Computed values

## ordered Ga₀.₇₅Al₀.₁₂₅In₀.₁₂₅P (space group Pm, no. 6)
PBE results
V/N: 22 Å³ per atom

## GeBiSbSe4 (space group R3m), sheet, 1 layer
LDA results
remark: doubtful: so small a gap may close between the k-points
computed energy gap: 0.1 eV

## PtTiSi₂ (100) surface (space group Pmn2₁, no. 31), slab thickness = 8.1 Å
PBEsol results
E_vac − E_F: 4.5 eV

## Hf₃S₄Se₂ (space group C2/m, no. 12)
PET-MAD-S 1.6+D3(BJ) (machine-learned potential) results
bulk elastic modulus: 30 GPa

## TiSi (titanium monosilicide) (space group Cmmm, no. 65), substitutional arsenic impurity at the silicon site (AsSi), biaxial ε_∥ = +0.8% on (010), doping level 1/16
PBE results
electronic DOS in a window of about ±0.4 eV centered on the Fermi energy: 0.605 states/eV per atom

## Na2S3 (space group Cmc21)
PBEsol results
length of lattice vector a: 6.822 Å
b-axis length: 9.013 Å
c: 6.675 Å
mass density: 2.301 g/cm³
average nearest-neighbor distance ⟨d_NN⟩: 2.416 Å
avg. distance from Na to its 8 NNs: 2.990 Å

## WCr (space group Pm-3m, no. 221)
vdW-DF-cx results
remark: doubtful
electronic DOS in a window of about ±0.4 eV centered on the Fermi energy: 0.568 states/eV per atom

## Ba6N2BiAs (space group Fm-3m)
PBEsol results
E_f: -0.8 eV atom⁻¹

## GaIn₂P₂As (010) surface (space group Imm2, no. 44), slab thickness = 18.4 Å
PET-OMAD-S (machine-learned potential) results
E_surf: 0.7 J/m^2

## SnSi₂Ge₃ (space group P3m1, no. 156), neutral vacancy on the silicon sublattice (VSi) (next to 1 Ge and 3 Si), 24-atom simulation cell
PBE results
electronic DOS in a window of about ±0.4 eV centered on the Fermi energy: 0.224 states/eV per atom

## low-temperature Sn₂Ni₃ (100) surface, slab thickness = 7.1 Å
r2SCAN results
computed energy gap: 0.0 eV

## Mo₂WNbS₈ (space group P1, no. 1), substitutional bismuth impurity at the sulfur site (BiS) (site 6 of 8), 1 of 16 replaced
PBEsol results
remark: doubtful: it includes the strain energy of another functional's geometry
substitution energy: 2.0 eV